First-principles data

r²SCAN on HSE06 geometries predicts that a P atom occupying a Si lattice site in sinoite (disilicon dinitride oxide) (charge 0, spin 1/2, about C1 symmetry, nucleus: Si with 1 O at 1.62 Å and 3 N at 1.71 to 1.73 Å, 3.02 Å from the atom with the most spin) (remark: this charge is never the stable one; the isotropic part lacks core polarization) has a Si-29 contact hyperfine constant of -32.0 MHz and an anisotropic part b of the silicon-29 hyperfine interaction (where A∥ = a + 2b) of -2.11 MHz.
DD-PBE0 on HSE06 geometries gives Ta on Si's site in diamond cubic Si in Fd-3m (charge 0, spin 1/2, about D2d symmetry, nucleus: Si with 4 Si at 2.35 to 2.36 Å, 3.88 Å from the atom with the most spin, mean of 4 alike) (remark: the isotropic part lacks core polarization) a Si-29 contact hyperfine constant of -0.87 MHz and an anisotropic part b of the silicon-29 hyperfine interaction (where A∥ = a + 2b) of 0.15 MHz.
PBEsol on HSE06 geometries gives a missing N atom in beta-silicon nitride in #176 (charge 0, spin 1/2, on the N site with 3 Si at a mean 1.73 Å, about Cs symmetry, nucleus: Si with 3 N at 1.75 to 1.77 Å, 2.99 Å from the atom with the most spin) (remark: the isotropic part lacks core polarization) a Si-29 contact hyperfine constant of -86.6 MHz and an anisotropic part b of the silicon-29 hyperfine interaction (where A∥ = a + 2b) of -9.18 MHz.
PBEsol on HSE06 geometries gives P on Si's site next to a vacancy of Si in 4H-SiC in P63mc (4H polytype, charge -2, spin 1/2, on the hexagonal site of Si and the quasi-cubic site of Si, about C1 symmetry, nucleus: Si with 4 C at 1.83 to 1.91 Å, 1.83 Å from the atom with the most spin, the higher in isotropic coupling's size of 2 such) (remark: the isotropic part lacks core polarization) a Si-29 contact hyperfine constant of 19.4 MHz and an anisotropic part b of the silicon-29 hyperfine interaction (where A∥ = a + 2b) of 0.70 MHz.
PBEsol on HSE06 geometries gives a P atom occupying a Si lattice site neighboring a missing Si atom in quartz (silica) in #154 (charge 0, spin 1/2, about C1 symmetry, nucleus: Si with 4 O at 1.60 to 1.62 Å, 3.59 Å from the atom with the most spin) (remark: the isotropic part lacks core polarization) a Si-29 contact hyperfine constant of -0.18 MHz and an anisotropic part b of the silicon-29 hyperfine interaction (where A∥ = a + 2b) of -0.29 MHz.